First-principles data

r2SCAN on HSE06 geometries run on α-gallium(III) nitride, iron-nitrogen pair (Fe_Ga–N_i), charge +1, spin 5/2, about C1 symmetry, nucleus: Ga with 4 N at 1.94 to 1.95 Å, 3.16 Å from the atom with the most spin (remark: a state with opposed spins is lower; not HSE06's ground state) finished: quadrupole coupling eQVzz/h of ⁶⁹Ga = -5.04 MHz, net spin on the atom (in its Voronoi cell) = 0.008 electrons
r²SCAN run on 4H-SiC in P63mc, B on Si's site next to Sc on Si's site, 4H polytype, charge -1, Cs symmetry, atom: the defect's B, with 4 C as neighbours finished: on-site force constant (stiffest axis, with all other atoms held) = 17.4 eV/Å², on-site force constant (middle axis, with all other atoms held) = 15.4 eV/Å², on-site force constant (softest axis, with all other atoms held) = 9.62 eV/Å²
r²SCAN run on 3C-gallium(III) phosphide, antimony substituting for gallium (Sb_Ga), spin state with total moment 0 μB for defect charge +2 and 1 μB for defect charge +1 finished: mass-weighted displacement ΔQ between the charge states (+2/+1) = 1.66 amu^½ Å, largest displacement of an atom between the charge states (+2/+1) = 0.11 Å
HSE06 run on H_i in amorphous InGaZnO4 generated with a cooling rate of 3 K/ps, mean across 3 OH sites, each with 1 In and 1 Ga next to its O, Fermi level at the bottom of the conduction band, with respect to ½H2 (remark: a learned potential made the glass; not checked against measurements) finished: formation energy (charge +1) = -0.84 eV